Q: What does PBE+D3(BJ) give for AsAuClGa in I212121?
A: The electron effective mass m* is 0.11 m_e.